## CuCo5 in #65, +2.25% biaxial strain in the (100) plane
optB88-vdW results
magnetization M: 1.35 μ_B/atom

## Hf3VS8 in #166
PBEsol results
magnetization M: 0.08 μ_B/atom

## Cs2NaCrI6 in #164
r2SCAN results
magnetization M: 0.30 μ_B/atom

## Co2InGe in Fm-3m
r2SCAN results
magnetization M: 0.41 μ_B/atom

## MnGaSn in #139, spins ferromagnetic
WC results
magnetization M: 0.72 μ_B/atom

## Fe12NiPd3 in #221
SOGGA results
magnetization M: 2.16 μ_B/atom

## Li14MnCuO9 in #143
PBEsol results
magnetization M: 0.16 μ_B/atom

## SrBiFeTiO6 in #146
LDA+U results
remark: not the ground state
magnetization M: 0.50 μ_B/atom

## TaCoNi2Al4 in #123
r2SCAN results
magnetization M: 0.16 μ_B/atom

## MnSeO4 in Cmcm, -1.5% biaxial strain in the (001) plane
r2SCAN results
magnetization M: 0.83 μ_B/atom

## Ta2VO6 in #136, -1% biaxial strain in the (100) plane
r2SCAN results
remark: not the ground state
magnetization M: 0.33 μ_B/atom

## CoPdAu2In in #156, -2% uniaxial strain along [0001]
PBEsol results
magnetization M: 0.00 μ_B/atom